compound	symmetry	system	theory	remark	result
3C-silicon carbide	F-43m	Fe_i, charge state +2	HSE06	-	Fe-Si bond length (4 nearest Si atoms) 2.08 Å; k_stretch(Fe–Si) for the 4 nearest Si atoms 14.3 eV/Å²; Fe-C bond length (6 nearest C atoms) 2.14 Å; k_stretch(Fe–C) for the 6 nearest C atoms 5.3 eV/Å²
OH/NH-covered β-Si3N4(0001), with 6.0 OH nm⁻² and 6.0 NH nm⁻²	-	Mo(CO)6 adsorbed, in-plane cell area 1.50 nm², pressure of the gas 10 Pa	transition-state theory on r²SCAN+rVV10	not checked against measurements; the slab has a lower form	log10 of the fractional coverage of physisorbed or chemisorbed intact molecules in equilibrium with the gas at 250 °C, not counting reactions -7.8
2×1-reconstructed (100) face of silicon with one hydrogen atom chemisorbed on every dimer atom	-	band of the bend of CH bonded to two C and Ru (mixed with the C-C stretch of CH bonded to two C and Ru; the 3rd highest in wavenumber of 6 such; 2 modes per cell) at the reacting site after the step Si-H* + RuCp2 → Si-Ru(C5H5)* + CpH, cell area 1.2 nm²	PBEsol	not checked against measurements; the product may have lower forms; rough, from few k-points	infrared band strength per cell, summed over the two in-plane axes 12 km/mol
Ru(EtCp) adsorbed on Ru(0001)	-	-	optB88-vdW//rev-vdW-DF2	the same calculation in rev-vdW-DF2 missed its lab check	formation energy referenced to solid Ru and gas-phase CH4 and H2 5.78 eV
non-crystalline In–Ga–Zn oxide with [In]:[Ga]:[Zn] = 1:1:2	-	O atom (neighbours Ga at 1.85 Å (which has 4 O), In at 2.08 Å (5 O), In at 2.19 Å (4 O); 3.57 Å from the defect) at an O vacancy (charge 0; the missing O was bonded to 1 In, 1 Ga and 2 Zn; nearest metals Zn at 1.6 Å, In at 1.9 Å, Zn at 2.3 Å, Ga at 2.5 Å and Zn at 3.2 Å)	r2SCAN	not checked against measurements; a learned potential made the glass; it may ionize in a larger cell; includes a lasting rearrangement of the glass; with the core hole its sign may differ	initial-state oxygen 1s core-electron binding energy minus its mean value in the film without defects -0.04 eV; initial-state chemical shift of the O 1s XPS binding energy from the same atom's defect-free value -0.58 eV
oxygen-deficient ferroelectric o-phase HfO2 (Pca2_1), uncompensated, O-site vacancy fraction 3.12%	-	Hf32O62 cell, energetically most favorable orientation of this phase when held to the polar phase's (001) plane at 0% equibiaxial strain	HSE06 on r²SCAN+rVV10 geometries	not checked against measurements	shift of the highest occupied level from its position in the polar Pca2_1 film, using anion alignment 0.00 eV; CBM relative to the polar Pca21 film's CBM, anion-aligned 0.00 eV
gaseous CH3CH2CHNH2	-	-	ωB97M-V//ωB97X-D3(BJ)	not checked against measurements; the ion is at best metastable	adiabatic electron affinity -0.36 eV
the reaction star-C4* → CCC* + C* on Al/Rh-terminated RhAl(110)	-	star-C4: three bare carbon atoms around a fourth	harmonic transition-state theory on RPBE//rev-vdW-DF2	-	log10 of the forward rate constant in s⁻¹ at 200 °C 4.7; log10 of the forward rate constant in s⁻¹ at 300 °C 6.3; log10 of the forward rate constant in s⁻¹ at 400 °C 7.3; log10 of the backward rate constant in site⁻¹ s⁻¹ at 300 °C and unit coverages 3.0
wurtzite Al0.83Sc0.17N doped with 4.17% Gd on the cation sites	-	cell and ions relaxed to zero stress, single Al38Sc8Gd2N48 SQS cell	PBEsol	-	static dielectric tensor component ε_11 = ε_22 at constant strain (3 ∥ c) 9.58; static k value along c at fixed strain 12.04
zirconium monosilicide	Cmcm	off-center Si_Zr	r²SCAN + dilute-defect thermodynamics	not checked against measurements	E_f,eff (low T, stoichiometric composition) 3.24 eV
additional Sb atom in organosilicate glass (SiCOH) with a 25% fraction of CH2 bridging groups	-	charge state +2, E_F at midgap, averaged over the lowest-energy site of each cell	HSE06 on r²SCAN geometries	not checked against measurements; the glass is a bond-switching model	E_sol (ref. free Sb atom) 3.25 eV
unimolecular gas-phase decomposition of GaH3(PH3) to GaH3 + PH3	-	-	ωB97M-V//ωB97X-D3(BJ)	not checked against measurements	bond dissociation energy at 0 K 0.43 eV
HfO2 (polar orthorhombic Pca2₁) doped with Gd on 6.25% of the cation sublattice and charge-balanced by vacancies on 1.56% of O sites	-	(001) film, +1% biaxial strain, Hf30Gd2O63 SQS cell, single domain, axis 1 = long axis, axis 3 ∥ P (fluorite reference)	PBEsol	not checked against measurements	e33 -1.60 C/m2; e31 -1.91 C/m2; e32 -1.48 C/m2; e15 -0.36 C/m2; e24 0.56 C/m2
stepped Rh(211) with one Rh atom at a depth of 0.7 Å replaced by C	-	off-site relaxation of C	rev-vdW-DF2	this method missed its lab check on pure metals; metastable, as a structure with a displaced host atom lies lower	reaction energy for C substitution on the Rh site, consuming CH4(g) and producing 2 H2(g) and Rh(s) 2.43 eV; solute segregation energy (zero at the corresponding site 4.5 Å deep, negative where this site is more stable) -1.08 eV
clean monoclinic HfO2(001) surface	-	etch step *HfF2 + HF(g) → *HfF2-F + H (on 1 O) (HF splitting its H-F bond; once the site has reacted with 2 HF), 1.06 nm² surface cell	r²SCAN+rVV10	not checked against measurements; the product is barely a minimum; the surface is metastable, as it has a lower form	reaction energy with the separated reactants as the zero of energy -0.30 eV
shorted metal-ferroelectric-metal structure of Pca2_1 Hf0.5Zr0.5O2(001) with Mo(110) as top and bottom electrodes	-	8 cation planes thick, ordered alloy, bcc Mo strained to fit the film, abrupt single-domain model, polarization counted from cubic fluorite, with Ti in place of all the outermost cations at its top interface, polarized away from the top interface	TASK on r²SCAN+rVV10 geometries	not checked against measurements	change in electron barrier height at the top interface relative to the stoichiometric interface -0.35 eV
the aqueous conversion of [InF4(H2O)2]⁻ (octahedral, singlet) to [InF4(H2O)]⁻ (trigonal bipyramidal, singlet)	-	balanced by liquid water	ωB97M-V/SMD//B3LYP-D4 with no outer waters	not checked against measurements	standard Gibbs free energy change at 25 °C 10.4 kJ/mol
TiAl	P4/mmm	interstitial P, most stable site, P next to 4 Ti and 2 Al, P taken from PH3 with release of H2	RPBE on rescaled r²SCAN geometries	not checked against measurements; run without spin, though r2SCAN would give the crystal moments	dissolution energy neglecting zero-point vibrations 0.97 eV; solution energy E_sol with r²SCAN ZPE 0.83 eV
one H2 molecule on free-standing monolayer 1H-WS2 with two S vacancies, one in each face and as close as they can be	-	-	HSE06-D3(BJ) on r²SCAN+rVV10 geometries	r2SCAN+rVV10 missed its lab check on the few such cases measured; one such state, which may not be the lowest	energy relative to the free gas (dissociated and chemisorbed) -0.69 eV
perovskite CaTiO3 with 2 Y substituting for Ca and 1 Ca vacancy per 8 formula units	-	Pm-symmetry configuration, lowest in energy of those found, stress σ = 0, pseudocubic directions with c ≥ b ≥ a	r²SCAN+rVV10	not checked against measurements; the perovskite cell's tilts and polarity may come from its cation order	⟨B–X–B⟩ angle (B = octahedral cation, X = bridging anion) 152.3 deg; maximum lattice angle deviation from 90° 1.3 deg
La(iPrCp)3 adsorbed on bare Cu(111)	-	non-dissociative adsorption, θ = 0.67 nm⁻²	r²SCAN+rVV10	-	total Bader charge summed over the adsorbate atoms, net of nuclear charge 0.02 e; change in surface work function due to the adsorbate -1.16 eV
scandium–technetium neutral-atom pair in isolation	-	lowest state found, impact parameter b = 0, vs. E_cm	scalar-relativistic Hartree-Fock	not checked against measurements	distance of closest approach r_0 at E = 3 eV 1.934 Å; distance of closest approach r_0 at E = 10 eV 1.544 Å; distance of closest approach r_0 at E = 30 eV 1.288 Å; distance of closest approach r_0 at E = 100 eV 1.024 Å; distance of closest approach r_0 at E = 300 eV 0.806 Å; distance of closest approach r_0 at E = 1000 eV 0.580 Å
wurtzite AlN co-doped with Ga (4.17% of cation sites) and Y (4.17% of cation sites)	-	cell and ions relaxed to zero stress, single Al44Ga2Y2N48 SQS cell	LDA	-	open-circuit LA velocity along c, v_L^D 10.25 km s⁻¹
YNi2Al3	P6/mmm	r2SCAN structure	r²SCAN + SOC	-	average Fermi velocity 5.61 ×10⁵ m/s
Si2H6* → SiH3SiH2* + H* on the Si-terminated Mo3Si(110) surface	-	-	optB88-vdW//rev-vdW-DF2	the same calculation in rev-vdW-DF2 missed its lab check; an adsorbate has partly split; the barrier may be too low, as DFT didn't follow the whole path	reaction barrier measured from the adsorbed reactant 0.28 eV
N-substituted t-phase Hf0.5Zr0.5O2 (space group P42/nmc), 6.25% of anion sites N, 3.12% of O sites vacant for charge compensation	-	cell and ions relaxed to zero stress, single Hf16Zr16O58N4 SQS cell	PBEsol	the same calculation in r2SCAN+rVV10 missed its lab check; the tetragonal cell is distorted, and is tetragonal only on average; the cell is held, and may deform if free	average low-frequency dielectric constant at constant strain 39.4; lowest principal low-frequency permittivity at constant strain, electronic plus ionic 24.2; intermediate principal static dielectric constant (strain-clamped) 46.3; highest principal static relative permittivity at constant strain 47.6
α-quartz SiO2	P3221	Ga on Si's site next to interstitial H, charge -1, spin 1/2, about C1 symmetry, nucleus: Si with 4 O at 1.57 to 1.63 Å, 3.23 Å from the atom with the most spin	r²SCAN on HSE06 geometries	this charge is never the stable one; the isotropic part lacks core polarization	²⁹Si isotropic hyperfine coupling constant -15.7 MHz; A_dip(²⁹Si) (A∥ = A_iso + 2A_dip) -1.39 MHz
bare Mo(110) versus amorphous SiO2 with 4.1 OH per nm²	-	initial uptake of MoCl5 after the inhibitor pinacolborane (100 Pa; a full layer wherever it stays), precursor at 10 Pa	transition-state theory on rev-vdW-DF2//r²SCAN+rVV10 (no better than guessing on published processes)	this method missed its lab check on sticking probabilities; first steps on ideal surfaces, not a film's selectivity; one patch of a glass that a learned potential made; the limits are for a further step that takes 1 s or no time; the slab has a lower form; this approach missed its lab check on selectivity; uptake on Mo(110) is rough; uptake on SiO2 is rough	lower bound on the orders of magnitude by which uptake is faster on Mo(110) than on SiO2 at 250 °C -3.6; lower bound on the orders of magnitude by which uptake is faster on Mo(110) than on SiO2 at 550 °C -5.1; upper limit of log10(R_Mo(110)/R_SiO2) for uptake at 250 °C 2.0; upper limit of log10(R_Mo(110)/R_SiO2) for uptake at 550 °C -2.5
nitrogen–scandium neutral-atom pair in isolation	-	lowest-energy electronic solution found, classical scattering integral over the repulsive part of the pair potential, energy as E_CM	scalar-relativistic CCSD(T)	not checked against measurements; less sure, as one determinant describes the pair poorly	MTCS at 100 eV 1.98 Å²
a-Si2N2O surface with 1.7 NH2 nm⁻², 3.4 OH nm⁻² and 3.4 NH nm⁻²	-	reaction N-H* + BCl3 → N-BCl2* + HCl, in-plane cell area 1.18 nm², pressure of the gas 10 Pa	transition-state theory on optB88-vdW//r²SCAN+rVV10	r2SCAN+rVV10 missed its lab check on sticking probabilities; its edge-sharing tetrahedra may be unusually reactive; one patch of a glass that a learned potential made; the adsorbed by-product has given its proton to another atom; the slab has a lower form; with estimated vibrations	log10 of the rate constant of the reverse reaction in s⁻¹ at 250 °C 9.5
titanium monosilicide	Pnma	free-standing wire, 0.45 nm across and running along [010],, periodic Ti2Si2 cell of 4 atoms, current parallel to the wire, at 300 K	RPBE on rescaled r²SCAN geometries	not checked against measurements; a lower magnetic state may have been missed	conductance in the ballistic limit 1.55 G₀; ballistic electrical conductance divided by cross-section area 0.726 ×10¹⁵ S/m²; ballistic conductance per unit area relative to bulk 2.88; fraction of bulk conductivity at the same constant scattering time 4.53; majority-spin fraction of the ballistic conductance 36 %
hydroxylated monoclinic ZrO2(-111), with 4.5 bridging OH per nm², after replacing 0.8 OH per nm² by Br	-	1.33 nm² surface cell	r²SCAN+rVV10	-	vacuum level offset between the modified and unmodified surfaces (modified minus unmodified), referenced to the bulk-like region of the slab 0.39 eV